Computed values

At the RPBE level, Mn in hcp Ru at the symmetric tilt grain boundary with boundary plane (10-13) and rotation axis [1-210] (one impurity atom per 0.67 nm²) (remark: only its sign in r2SCAN was checked against measurements) shows a Rice-Wang change in work of separation per solute atom, solute left in its as-cleaved position (negative if embrittling) of -0.29 eV. According to DFT-PBEsol, brookite TiO2:Hf (4 Hf_Ti in 8 f.u.) (one quasi-random structure, cell and atomic positions fully optimized) (remark: the same calculation in r2SCAN+rVV10 missed its lab check; these methods wrongly put other TiO2 phases below rutile; the brookite cell's phonons weren't tested) has a relative phase energy E − E(rutile) of -45.3 meV per formula unit. According to HSE06 on r2SCAN+rVV10 geometries, La-substituted Ga0.75Sc0.25N in the rocksalt structure (La cation-site fraction 8.33%) (stress-free, Ga32Sc12La4N48 SQS supercell, one configuration) (remark: this method missed its lab check) has a computed E_g (counting any defect levels) of 2.73 eV. According to rev-vdW-DF2//r2SCAN+rVV10, the reaction GeH4(g) + Cl* → H* + GeH3Cl(g) (exchange with a surface group; the two bonds swap partners) at a surface Si atom on Cl/Si(001)-(2×1) with one subsurface C atom under the active site (surface cell area 2.36 nm²) (remark: not checked against measurements) has an adsorption energy of the reactant before it reacts (negative values mean binding) of -0.14 eV, a reaction energy from separated reactants to separated products of 0.20 eV, a reaction energy to the adsorbed product state, referenced to the separated reactants, before desorption of -0.03 eV and an E_des (product) of 0.23 eV. According to ωB97M-V/SMD//B3LYP-D4, the third transition state in the aqueous cleavage of the Si-O bond of Si(NHSiH3)2(OH)-OSiH3 (a cluster model of silicon oxynitride) by HF with H3O⁺ (3 further explicit waters, etchant at 1 mol/L, its parts already together, associative path; at this point: Si-O forms) has a Wiberg index of the scissile Si–O bond to the leaving group of 0.67, an IAO partial charge of the central Si of 1.85 e, an IAO partial charge of the leaving oxygen atom of -1.02 e and a Wiberg bond index of the forming Si–O bond of 0.09. At the r2SCAN+rVV10 level, (2,4-dimethylpentadienyl)(ethylcyclopentadienyl)ruthenium adsorbed on a full inhibitor layer of bis(dimethylamino)dimethylsilane (bound by SiMe2(NMe2)2 + H* → SiC4H12N* + C2H7N; 0.7 per nm²) on methylated amorphous SiO2 with 2.8 Si-CH3/nm² and 1.4 OH/nm² (model of SiOCH) (1.45 nm² surface unit cell) (remark: one patch of a glass that a learned potential made; the slab may have a lower form) shows a shortest distance from the molecule's Ru to the surface's H of 3.16 Å, a precursor Ru height above the top non-hydrogen atom of the undisturbed layer of 0.2 Å and a total Bader charge of the adsorbed molecule of 0.02 e. At the scalar-relativistic r2SCAN level, an isolated pair of neutral He and Li atoms (lowest electronic state found, classical scattering by the repulsive part of the potential, by centre-of-mass energy) (remark: not checked against measurements) shows a transport cross section at 100 eV of 0.463 Å², a transport cross section at 300 eV of 0.137 Å² and a transport cross section at 1000 eV of 0.0290 Å². At the RPBE on rescaled rev-vdW-DF2 geometries level, S in place of one Al atom 2.1 Å below the Al/Co-terminated CoAl(110) surface (remark: the same calculation in rev-vdW-DF2 missed its lab check on pure metals) shows an incorporation energy of S in place of Al (vs. gaseous H2S less H2 for S, crystalline Al for the removed atom) of 2.13 eV and a segregation energy E_seg with respect to the same type of site at a depth of 4.1 Å (negative if this site is favoured) of -0.73 eV. At the transition-state theory on ωB97M-V//r2SCAN+rVV10 level, SnCl4 adsorbed on 2×1-reconstructed Si(100) with both atoms of each dimer terminated by one Cl apiece (1.18 nm² surface unit cell) (remark: not checked against measurements) shows a log10 of the molecular desorption rate constant in s⁻¹ at 150 °C of 12.9. At the ωB97X-D3(BJ) level, gaseous W(OH)4 (name: tetrahydroxotungsten) shows a zero-point energy of 1.459 eV. At the DFT-HSE06 level, the F_i–H_i center in InGaZnO4 in P2/m (cation-ordered structure, total magnetic moment 1 μB for q = +1 and 0 μB for q = 0) (remark: the same atoms are lower as another defect; such energies were too low in their lab check) shows a vertical emission energy for recombination of a conduction band electron with the defect in charge state +1 of 0.95 eV and an optical ionization energy (vertical) for hole detrapping from charge +1 of 2.07 eV. At the DFT-r2SCAN level, P bound to a monovacancy in Mo in Im-3m (P coordination: 14 Mo, incl. E_f(vacancy), P source: P2 gas) (remark: not checked against measurements) shows a dissolution energy neglecting zero-point vibrations of -0.90 eV and an E_sol (with ZPE) of -0.89 eV.